Simulation summary

[LAK on r2SCAN geometries] Si3Ge (P-4m2) with P on 3.12% of the Ge sites (3.8×10²⁰ cm⁻³), ordered alloy, periodic array of neutral dopants, at the undoped r2SCAN lattice, no spin-orbit coupling (remark: not checked against measurements): band velocity relative to the undoped band's (corrected for the array's band folding, at the Fermi surface) = 0.98, spectral weight kept by the unfolded band (at the Fermi surface) = 90 %, share of the band on P (at the Fermi surface) = 5.3 %, share of the band on the replaced atom before doping (at the Fermi surface) = 1.3 %
[TASK on r2SCAN geometries] Si-doped GaN (P63mc, 6.25% of N sites substituted, 2.7×10²¹ cm⁻³), periodic charge-neutral doping, pristine r2SCAN lattice constants, SOC not included (remark: not checked against measurements): band velocity relative to the undoped band's (corrected for the array's band folding, valence band, at the level that one hole per dopant would reach) = 0.97, spectral weight kept by the unfolded band (valence band, at the level that one hole per dopant would reach) = 55 %, share of the band on Si (valence band, at the level that one hole per dopant would reach) = 0.2 %, share of the band on the replaced atom before doping (valence band, at the level that one hole per dopant would reach) = 4.8 %
[r²SCAN] heavily doped Si (Fd-3m) with Ga substituting for 1.56% of the host atoms (7.7×10²⁰ cm⁻³), periodic charge-neutral doping, pristine r2SCAN lattice constants, SOC not included (remark: not checked against measurements): band velocity relative to the undoped band's (corrected for the array's band folding, at the Fermi surface) = 1, spectral weight kept by the unfolded band (at the Fermi surface) = 89 %, share of the band on Ga (at the Fermi surface) = 6.6 %, share of the band on the replaced atom before doping (at the Fermi surface) = 1.6 %
[TASK on r2SCAN geometries] 4H-SiC (P63mc) with As on 2.08% of the C sites (1.0×10²¹ cm⁻³), periodic array of neutral dopants, site beside 4 Si (hexagonal), at the undoped r2SCAN lattice, site symmetry 3m, no spin-orbit coupling (remark: not checked against measurements; another form is close in energy, and other methods may prefer it): band velocity relative to the undoped band's (corrected for the array's band folding, at the Fermi surface) = 0.98, spectral weight kept by the unfolded band (at the Fermi surface) = 95 %, share of the band on As (at the Fermi surface) = 2.3 %, share of the band on the replaced atom before doping (at the Fermi surface) = 0.4 %
[r2SCAN on r2SCAN+rVV10 geometries] 2H-WS2 (P63/mmc) with a substitutional Cl_S density of 3.7×10²⁰ cm⁻³ (1% of the S sublattice), layered bulk, periodic dopants (q = 0), undoped r2SCAN+rVV10 cell, w/o SOC (remark: not checked against measurements; its carriers are neither clearly free nor bound): band velocity relative to the undoped band's (corrected for the array's band folding, conduction band, at the level that one electron per dopant would reach) = 0.78, spectral weight kept by the unfolded band (conduction band, at the level that one electron per dopant would reach) = 65 %, share of the band on Cl (conduction band, at the level that one electron per dopant would reach) = 4.1 %, share of the band on the replaced atom before doping (conduction band, at the level that one electron per dopant would reach) = 0.3 %
[r²SCAN] heavily doped Si (Fd-3m) with Al substituting for 0.781% of the host atoms (3.9×10²⁰ cm⁻³), periodic charge-neutral doping, pristine r2SCAN lattice constants, SOC not included (remark: not checked against measurements): band velocity relative to the undoped band's (corrected for the array's band folding, at the Fermi surface) = 0.95, spectral weight kept by the unfolded band (at the Fermi surface) = 88 %, share of the band on Al (at the Fermi surface) = 2.9 %, share of the band on the replaced atom before doping (at the Fermi surface) = 0.8 %
[LAK on r2SCAN geometries] Si3Ge:B (P-4m2, [B] = 2.5×10²⁰ cm⁻³, 0.694% of Si sites), ordered alloy, periodic array of neutral dopants, site beside 4 Si, at the undoped r2SCAN lattice, site symmetry -42m, no spin-orbit coupling (remark: not checked against measurements; another form is close in energy, and other methods may prefer it): band velocity relative to the undoped band's (corrected for the array's band folding, at the Fermi surface) = 0.99, spectral weight kept by the unfolded band (at the Fermi surface) = 99 %, share of the band on B (at the Fermi surface) = 0.9 %, share of the band on the replaced atom before doping (at the Fermi surface) = 0.4 %
[HSE06 on r2SCAN geometries] As-doped Si (Fd-3m, 3.12 at.% substitutional As, 1.5×10²¹ cm⁻³), periodic charge-neutral doping, pristine r2SCAN lattice constants, SOC not included (remark: not checked against measurements): band velocity relative to the undoped band's (corrected for the array's band folding, at the Fermi surface) = 1, spectral weight kept by the unfolded band (at the Fermi surface) = 90 %, share of the band on As (at the Fermi surface) = 7.0 %, share of the band on the replaced atom before doping (at the Fermi surface) = 3.1 %
[TASK on r2SCAN geometries] Si (Fd-3m) with C on 0.463% of the Si sites (2.3×10²⁰ cm⁻³), periodic array of neutral dopants, at the undoped r2SCAN lattice, no spin-orbit coupling (remark: not checked against measurements): band velocity relative to the undoped band's (corrected for the array's band folding, conduction band, at the level that one electron per dopant would reach) = 0.98, spectral weight kept by the unfolded band (conduction band, at the level that one electron per dopant would reach) = 97 %, share of the band on C (conduction band, at the level that one electron per dopant would reach) = 1.0 %, share of the band on the replaced atom before doping (conduction band, at the level that one electron per dopant would reach) = 0.5 %
[TASK on r2SCAN geometries] heavily niobium-doped β-Ga2O3 (C2/m) with dopants occupying 4.17% of the gallium sites (1.6×10²¹ atoms/cm³), neutral dopant in a periodic supercell, site coordinated by 6 O, undoped r2SCAN lattice parameters, Cs site symmetry, without SOC (remark: not checked against measurements; dopant states pin the Fermi level, so the carrier count is an estimate): band velocity relative to the undoped band's (corrected for the array's band folding, conduction band, at the level that 0.5 electrons per dopant would reach) = 0.96, spectral weight kept by the unfolded band (conduction band, at the level that 0.5 electrons per dopant would reach) = 89 %, share of the band on Nb (conduction band, at the level that 0.5 electrons per dopant would reach) = 4.5 %, share of the band on the replaced atom before doping (conduction band, at the level that 0.5 electrons per dopant would reach) = 2.2 %